Calculated properties

Measurements on unstrained SiC (α, P63mc) find an electron mass of 0.6 m_e (averaged effective mass). Calculations on 8H-carborundum (-0.8% uniaxial strain along [1-100]) with PBE yield an electron effective mass of 0.38 m_0.
Calculations on HfV4C3 (P63/mmc) with PBEsol yield a formation energy from the elements of -0.45 eV atom⁻¹.
Calculations on monoclinic barium bismuth oxide (C2/m) with PBEsol yield a N(E) within ~0.2 eV of E_F of 0.037 states/eV per atom.
With PBE, we obtain for KScZr2O6 (Amm2) a unit-cell parameter a of 8.265 angstrom, a unit-cell parameter b of 5.750 angstrom, a c-axis lattice parameter of 6.071 angstrom, a ρ of 4.172 g cm⁻³ and an average distance from each atom to its closest neighbor of 2.100 angstrom.
Calculations on CdMnSeTe (Cm) (+1.5% uniaxial strain along [100]) with PBEsol yield a mean atomic volume of 28.7 Å³/atom.
Calculations on rock-salt TiN (Fm-3m) (+1.5% biaxial strain in the (110) plane, other dimensions held) with PET-OMat-S (machine-learned potential) yield a strain energy per atom of 8.680 meV atom⁻¹ and a mean biaxial stress (tension positive) of 9.252 GPa.
Calculations on LiRh4Au2Cd (Pmmm) with PET-OMat-S (machine-learned potential) (remark: without LO-TO splitting) yield a maximum zone-center phonon frequency (no LO-TO splitting) of 389 1/cm.
With PBEsol, we obtain for a 2D form of PbHgSe2 (+1.5% biaxial strain in its plane) (remark: doubtful) a conduction band minimum below the vacuum level of 5.70 eV.